| Formula | Case | Method | Remark | Mean formation energy per adsorbate (15.5 per nm², against CH4(g) and H2(g)) [eV] |
|---|---|---|---|---|
| C/Rh(100) adlayer system with atomic C | slab cell with a surface area of 1.16 nm² | r2SCAN+rVV10//rev-vdW-DF2 | the surface itself rearranges | 1.56 |